DFT results

Calculations on tetragonal ScHfZnSn (space group P4mm) with rev-vdW-DF2 yield an enthalpy of formation of -0.3 eV/atom.